Simulation summary

Task: estimate the r2SCAN+rVV10//rev-vdW-DF2 result for CH₂OH(ads) → CHOH(ads) + H(ads) on the Ru(0001) surface (remark: the same calculation in rev-vdW-DF2 missed its lab check).
Answer: energy barrier for the surface reaction from the adsorbed initial state 0.27 eV

Task: estimate the r2SCAN+rVV10//rev-vdW-DF2 result for the reaction Mo(CH2CHCH2)Cp(CO)2* → MoCp(CO)2* + CH2CHCH2* on Mo(111) (remark: the same calculation in rev-vdW-DF2 missed its lab check).
Answer: energy barrier for the surface reaction from the adsorbed initial state 0.46 eV and transition-state energy relative to the gas-phase reactant -4.06 eV